DFT results

bare Co(0001) slab, Co atom (bonded to 7 C, and to 2 Co of the surface) of intact adsorbed CoCp(CO)2, adsorbed at a surface density of 1.19 × 10¹⁴ per cm² by r2SCAN+rVV10 -> minimum bond distance r_min(Co–C) 1.86 angstrom, max. Co-C bond distance 2.12 angstrom, shortest bond length Co-Co (to the surface) 2.48 Å, longest bond length Co-Co (to the surface) 2.49 Å, z coordinate relative to the highest non-hydrogen atom of the slab without adsorbate 2.1 angstrom